Calculations on the Sn(101)/NdB₆(111) interface with r²SCAN+rVV10 yield a work of separation of 0.972 J/m², a shortest distance across of 2.42 Å and a contact potential of -0.0126 eV.

Calculations on the RuSi(110)/Th₃Sb₄(110) interface with r²SCAN+rVV10 yield a work of separation of 2.47 J/m², a shortest distance across of 2.57 Å and an interface dipole of 0.934 eV.

With r²SCAN+rVV10, we obtain for Ru(0001) on top of CaF₂(111) (remark: this method failed a lab check: a work of adhesion's change between two substrates) a work of separation of 0.590 J/m², a work of adhesion (at most twice the metal's surface energy) of 0.593 J/m² and a contact angle of 145 degrees.

Calculations on the NdZn(100)/Sb₂S₃(100) interface with r²SCAN+rVV10 (remark: this method failed a lab check: work of separation) yield a work of separation of 1.61 J/m².

With r²SCAN+rVV10, we obtain for the W₅Si₃(101)/Ru(0001) interface a work of separation of 5.24 J/m², a shortest distance across of 2.43 Å and a contact potential of -0.327 eV.

With r²SCAN+rVV10, we obtain for the Be₂C(111)/RbYS₂(0001) interface a work of separation of 0.184 J/m², a shortest distance across of 3.38 Å and an interface dipole of 0.339 eV.

Calculations on the Cu₃Ge(001)/MgO(100) interface with r²SCAN+rVV10 (remark: this method failed a lab check: work of separation) yield a work of separation of 0.703 J/m².

With r²SCAN+rVV10, we obtain for Fm-3m MgSe(100) on P41212 MgAs4(100), fit 2 a work of separation of 0.330 J/m², a shortest distance across of 2.71 Å and an interface dipole of 0.0617 eV.

With r²SCAN+rVV10, we obtain for F-43m CdS(100) on Fm-3m MgO(100) a work of separation of 0.657 J/m², a shortest distance across of 2.32 Å and an interface dipole of 0.682 eV.

Calculations on I4/mmm In(110) on Fm-3m LaS(100), fit 2 with r²SCAN+rVV10 yield a work of separation of 1.15 J/m², a shortest distance across of 3.38 Å and a contact potential of 2.07 eV.

Calculations on P-4m2 AlInP2(001) [zincblende (100)] on P4/nmm LaOCl(001) with r²SCAN+rVV10 yield a work of separation of 0.587 J/m², a shortest distance across of 2.83 Å and an interface dipole of -0.107 eV.

With r²SCAN+rVV10, we obtain for the Ta₂O₅(100)/SeO₂(100) interface a work of separation of 0.471 J/m², a shortest distance across of 2.24 Å and an interface dipole of 0.649 eV.

Calculations on I4/mmm In(001) on P6222 NbSi2(10-10) with r²SCAN+rVV10 yield a work of separation of 1.99 J/m², a shortest distance across of 2.90 Å and a contact potential of 0.344 eV.

With r²SCAN+rVV10, we obtain for the PbTe(110)/RbAgO(101) interface a work of separation of 0.368 J/m², a shortest distance across of 2.21 Å and an interface dipole of 1.97 eV.

With r²SCAN+rVV10, we obtain for Fm-3m Pt(111) on P-3m1 NiTe2(0001) a work of separation of 2.26 J/m², a shortest distance across of 2.55 Å and a contact potential of 1.12 eV.

With r²SCAN+rVV10, we obtain for the CoSn(101̄0)/Co₂Si(101) interface a work of separation of 3.79 J/m², a shortest distance across of 2.21 Å and a contact potential of -0.647 eV.